Simulation summary

Task: estimate the HSE06 result for calcium replacing aluminum (Ca_Al) in Al3 As4 In1 in P4̄3m, No. 215 (alloy with an ordered atomic arrangement).
Answer: nearest-neighbour Ca–As distance, charge state 0 2.77 Å, displacement of Ca from the lattice site in charge state 0 0.33 Å, nearest-neighbour Ca–As distance, charge state -1 2.75 Å and displacement of Ca from the lattice site in charge state -1 0.03 Å